Simulation summary

## Ac2Ti2As2O3 [I4/mmm]
PBEsol, fully quasi-harmonic results
mean linear thermal expansion coefficient at 300 K (full QHA, PBEsol): 8.6 ×10⁻⁶ K⁻¹

## rhombohedral Al8 Cu9 La2 [R3̄m]
DFT (r2SCAN) results
density: 6.02 g/cm3
cohesive energy: 4.13 eV atom⁻¹
D(EF): 0.38 per eV per atom